Computed values

Task: estimate the r2SCAN result for orthorhombic AgZn$_2$Ga (space group Imm2, #44).
Answer: lightness (L*) 91, color coordinate a* 2, yellowness (b*) 0.00 and chroma (C*$_{ab}$) 2

Task: estimate the r2SCAN result for orthorhombic CaCrNb$_2$N$_4$ (space group Cmcm, #63).
Answer: magnetic moment 0.00 μB per atom

Q: What does r2SCAN give for hexagonal Au$_2$In$_3$ (space group P6$_3$/mmc, #194)?
A: The formation enthalpy is -0.30 eV/atom.

Task: estimate the r2SCAN result for tetragonal BaCo$_2$P$_4$ (space group I4/mmm, #139) (remark: metallic, and in good metals electrons carry most of the heat).
Answer: bulk modulus divided by modulus of rigidity 1.63, longitudinal sound velocity 6.17 km/s, transverse speed of sound 3.58 km/s, mean acoustic wave velocity 3.98 km/s, T$_{Debye}$ 458 K and κ$_L$,min 1.1 W/mK

Q: What does HSE06 give for Ca5(PO4)3F (space group P63/m)?
A: The calculated VBM–CBM gap is 7.48 eV.

Q: What does r²SCAN+rVV10 give for monoclinic LiPaBr$_5$ (space group C2/c, #15)?
A: The avg. Bader vol. (Li) is 4.0 Å3, the avg. Bader vol. (Pa) is 20.9 Å3 and the avg. Bader vol. (Br) is 42.3 Å3.

Task: estimate the r2SCAN result for hexagonal TiMnB$_4$ (space group P6/mmm, #191).
Answer: bare plasma frequency ω$_{pl}$ 2.89 eV, root mean square (RMS) electron velocity on the Fermi surface 4.43 ×10⁵ m/s, product of resistivity and mean free path 28.3 ×10⁻¹⁶ Ω m², minimum plasma frequency 2.27 eV, largest principal value of ω$_p$ 3.15 eV and ρλ product along the best axis 23.8 ×10⁻¹⁶ Ω m²

Q: What does r2SCAN give for orthorhombic La$_2$Ru$_3$Ga$_5$ (space group Ibam, #72)?
A: The principal EFG component V$_{zz}$ at the La site is 8.26 ×10²¹ V/m², the EFG asymmetry (La) is 0.24, the magnitude of e²qQ/h at the La site is 41.1 MHz and the highest NQR transition frequency for La is 8.76 MHz.